DFT results

formula  symmetry  system  theory  work function [eV]
tetragonal AsNb4Ni  P4/mcc  (101) face, d_slab = 7.8 Å  DFT (PBEsol)  4.2